{"formula": "Si3GeSn2", "sg": "I-4m2", "xc": "HLE17", "electron band mass [m_0]": 0.04}
{"formula": "Al7P4Sb3", "sg": "R3m", "xc": "BEEF-vdW", "remark": "doubtful", "electron band mass [m_0]": 0.40}
{"formula": "Sc3In3GaN7", "sg": "R3m", "xc": "DFT-r2SCAN", "electron band mass [m_0]": 0.48}
{"formula": "LiAg3I4", "sg": "I-42m", "xc": "r²SCAN+D3(BJ)", "electron band mass [m_0]": 0.26}
{"formula": "Sr2Mg2SeS3", "sg": "Pmm2", "xc": "optB88-vdW", "electron band mass [m_0]": 0.48}
{"formula": "Na4PdPtSe4", "sg": "Cm", "xc": "GAM", "electron band mass [m_0]": 0.66}
{"formula": "Sr2MgS3", "sg": "P-3m1", "xc": "vdW-DF-C09", "electron band mass [m_0]": 0.41}
{"formula": "LaMoN3", "sg": "Cmcm", "xc": "DFT-PBEsol", "electron band mass [m_0]": 1.11}